DFT results

hybrid DFT (HSE06) predicts that Mg on Ga's site with added H near the interface of Si3N4 on the polar faces of Al0.25Ga0.75N (in Al0.25Ga0.75N, 3.1 Å from the metal-polar Al0.25Ga0.75N(0001)/Si3N4 interface (no. 1)) (remark: one site in one model; its depth differs with its charge; not checked against measurements) has a binding energy (positive if bound) relative to interstitial H 5.8 Å into the Al0.25Ga0.75N (Fermi level at the VBM of Al0.25Ga0.75N) of 1.49 eV, a binding energy (positive if bound) relative to interstitial H 5.8 Å into the Al0.25Ga0.75N (Fermi level at mid-gap of Al0.25Ga0.75N) of 1.49 eV and a binding energy (positive if bound) relative to interstitial H 5.8 Å into the Al0.25Ga0.75N (Fermi level at the CBM of Al0.25Ga0.75N) of 0.57 eV.